Calculated properties

At the HSE06 level, Be5Te3Se2 (I-4m2) shows a computed band gap of 2.7 eV.
At the r2SCANh level, Bi16Zr7SnO40 (Cm) shows a computed band gap of 2.5 eV.
At the HSE06 level, Hg₂Mo₂TeO₉ (P2₁/c, no. 14) shows a computed band gap of 2.7 eV.
According to GW (G0W0 from r2SCAN), SrGe(BO₃)₂ (R3̄, no. 148) (start: r²SCAN) has a computed band gap of 7.8 eV.
At the r2SCAN+rVV10 level, rock-salt ScSe shows a computed band gap of 0.0 eV.
According to DD-RSH-CAM, olivine-type Er₂ZnS₄ (remark: 4f levels left out) has a computed band gap of 3.9 eV.
At the HSE06 level, RbKCl2 (R-3m) shows a computed band gap of 6.3 eV.
According to HSE06, CaCuAs (P6₃/mmc, no. 194) has a computed band gap of 0.5 eV.
According to HSE06, La₂BiMn₆Rh₇O₂₄ (R3̄, no. 148) has a computed band gap of 2.1 eV.
At the r2SCAN level, YScZr₈N₁₀ (P4/m, no. 83) shows a computed band gap of 0.0 eV.
At the HSEsol level, La6WO12 (R-3) shows a computed band gap of 4.7 eV.
At the r2SCAN level, Li₃Mo₁₅Se₁₉ (P2₁/m, no. 11) shows a computed band gap of 0.0 eV.